DFT results

| Crystal | Case | Functional | Remark | Result |
|---|---|---|---|---|
| uncovered, distorted (100) face of TaN in its cubic phase | surface Ta atom (bonded to 5 N, and to S of the adsorbate; 0.1 Å below the adsorbate-free surface's top heavy atom) beside reacted SF4 (split into S (on Ta) and 4 × F (on Ta)), adsorbed at a surface density of 0.65 × 10¹⁴ per cm² | RPBE ΔSCF on r²SCAN+rVV10 geometries | its lab check passed, but had no case like this; the thin slab distorts; the surface is metastable, as it has a lower form; the slab is probably too thin, so it may be 0.4 eV off; other products may be lower | binding energy offset of the tantalum 4f7/2 photoemission peak from the substrate's own peak 0.34 eV |
| Ir in place of one N atom in the top plane of the TiN(100) surface | Ir relaxes off the site | r²SCAN+rVV10 on rescaled rev-vdW-DF2 geometries | the same calculation in rev-vdW-DF2 missed its lab check on pure metals; run without spin, though it may be magnetic | substitution energy of Ir for N, Ir from solid Ir, N returned to gaseous NH₃ minus 3/2 H₂ 2.71 eV; ΔE_seg (this site minus the equivalent site at 4.3 Å depth) -4.57 eV |